Computed values

At the DFT-r2SCAN level, BaNiHfS3 (Cmcm) shows a real part of the relative permittivity at 633 nm of 12 and an imaginary permittivity ε″ at 633 nm of 11.
At the DFT-r2SCAN level, Ga4LaY2 (Immm) shows a Drude plasma energy ħΩ_p of 2.87 eV, an rms band velocity at the Fermi level of 3.70 ×10⁵ m/s, a bulk resistivity × electron mean free path of 23.9 ×10⁻¹⁶ Ω m², a ħω_p,min of 2.06 eV, a maximum plasma frequency of 3.70 eV and a ρ × λ (best axis) of 15.0 ×10⁻¹⁶ Ω m².
According to r2SCAN+rVV10, C19H13ClF2N2O2 (P-1) has an EFG tensor eigenvalue Vzz for Cl of 34.5 ×10²¹ V/m², a chlorine electric field gradient (EFG) asymmetry parameter of 0.17, an abs(CQ) for Cl of 68.2 MHz and a Cl NQR frequency ν_NQR (highest line) of 34.2 MHz.
According to r2SCAN+rVV10, OsCl2F2 (Cmmm) has an effective mass of electrons of 5.00 mₑ.